1. RuIr2 (space group Immm, orthorhombic): r²SCAN ρ × λ (worst axis) 4.83 ×10⁻¹⁶ Ω m²
2. MnFe (space group C2/m, monoclinic): r²SCAN ρ × λ (worst axis) 22.2 ×10⁻¹⁶ Ω m²
3. Sr3CuAg2 (space group Pnma, orthorhombic): r²SCAN ρ × λ (worst axis) 61.2 ×10⁻¹⁶ Ω m²
4. LiPaPt6 (space group P4/mmm, tetragonal): r²SCAN ρ × λ (worst axis) 13.8 ×10⁻¹⁶ Ω m²
5. LaPtAu (space group Imm2, orthorhombic): r²SCAN ρ × λ (worst axis) 24.5 ×10⁻¹⁶ Ω m²
6. Mg8CoGa2 (space group C2/m, monoclinic): r²SCAN ρ × λ (worst axis) 24.7 ×10⁻¹⁶ Ω m²
7. ordered MgGa4.5Al0.5 (space group P4/mmm, tetragonal): r²SCAN ρ × λ (worst axis) 9.20 ×10⁻¹⁶ Ω m²
8. Ti2NbSe4 (space group C2/m, monoclinic): r²SCAN ρ × λ (worst axis) 94.3 ×10⁻¹⁶ Ω m²